DFT results

TaTi2Ge (space group P4/mmm) by MGGAC → D(E) averaged from about 0.2 eV below to about 0.2 eV above EF 0.681 states/eV per atom, mean carrier speed at the Fermi energy 3.089 10⁵ m/s
CaLiAs (space group P4/nmm), (001) surface plane, 13.7 Å slab by DFT-HSE06 → EA 1.39 eV